Simulation summary

| formula | case | method | remark | result |
|---|---|---|---|---|
| α-cristobalite SiO2(101) with 4.9 Si-CH3 per nm² | O atom (in O3; bonded to O, and to C of the surface) of reacted O3 (turned into CH3O3 (with CH3 from the slab, on Si)), coverage 0.61 per nm² | PBEsol ΔSCF on r2SCAN+rVV10 geometries | its lab check passed, but had no case like this; other products may be lower; less sure, as electrons probably drifted into a level that the hole pulls down | oxygen 1s ionisation energy referred to the adsorbate-free surface's vacuum level after calibration against a single measured line 539.03 eV; XPS chemical shift of O 1s from the substrate component 2.23 eV |
| amorphous Al2O3 with 7.2 OH per nm² | O atom (bonded to H and C, and to Al of the surface) of intact adsorbed MeOH, coverage 0.90 per nm² | r2SCAN ΔSCF on r2SCAN+rVV10 geometries | one small patch, and a learned potential made the glass; the surface is metastable, as it has a lower form | oxygen 1s ionisation energy referred to the adsorbate-free surface's vacuum level after calibration against a single measured line 539.91 eV; XPS chemical shift of O 1s from the substrate component 3.88 eV; initial-state contribution to the substrate-referenced oxygen 1s binding-energy shift 2.79 eV; final-state term of ΔE$_{B}$(O 1s) relative to the substrate peak 1.09 eV |